First-principles data

| crystal | system | theory | remark | result |
|---|---|---|---|---|
| O vacancy–NH complex near the amorphous SiO2/amorphous InGaZnO4 interface (model 2) | d_int = 1.3 Å (in a-InGaZnO4, from interface #2) | hybrid DFT (HSE06) | one site in one model; its depth differs with its charge | net spin moment (charge state +2) 0.00 μB |
| a Ga dangling bond (backed by three As) with added H near the interface of Al2O3 on In0.5Ga0.5As(110) | 0.8 Å into the In0.5Ga0.5As from interface 2, the lower (110) face of In0.5Ga0.5As against Al2O3 | hybrid DFT (HSE06) | one site in one model | net spin moment (charge state 0) 0.00 μB |
| a-Al2O3/a-InGa3Zn2O8 interface with a nearby oxygen vacancy | 2.8 Å from interface 2 in a-InGa3Zn2O8, coordinated by 3 Ga and 1 Zn | hybrid DFT (HSE06) | one site in one model | net spin moment (charge state +1) 1 μB; shortest distance across the vacancy, Ga-Ga (charge state +1) 3.11 Å; largest Hirshfeld spin of one atom, on Ga (charge state +1) 0.36 μB |
| substitutional C on the Si site near the SiO2/4H-SiC(1-100) interface | distance to interface 1: 2.0 Å, within 4H-SiC, site coordination: 4 C | hybrid DFT (HSE06) | one site in one model | net spin moment (charge state +2) 0.00 μB; length of the C atom's shortest bond, to C (charge state +2) 1.462 Å; intrinsic atomic orbital (IAO) charge of the C atom (charge state +2) 0.16 e |